We ran HSE06 on r2SCAN+rVV10 geometries on tetragonal (P42/nmc) HfO2 with Al on 9.38% of the cation sites and V on 9.38% of the cation sites (stress-free, one quasi-random Hf26Al3V3O64 cell) (remark: not checked against measurements; the tetragonal cell is distorted, and is tetragonal only on average) and found that its HOMO offset relative to the polar orthorhombic Pca2_1 phase, with levels aligned at the anions is -0.07 eV and its ΔE_C relative to the polar Pca21 phase (aligned at the anions) is 0.41 eV.

We ran HSE06 on r2SCAN+rVV10 geometries on t-phase ZrO2 (P42/nmc) doped with 12.5% Al on the cation sublattice and charge-balanced by 3.12% O-site vacancies, with neighbouring-site clustering of the dopants (no applied stress or strain, modeled with a Zr28Al4O62 cell) (remark: not checked against measurements) and found that its HOMO offset relative to the polar orthorhombic Pca2_1 phase, with levels aligned at the anions is -0.06 eV and its ΔE_C relative to the polar Pca21 phase (aligned at the anions) is 0.16 eV.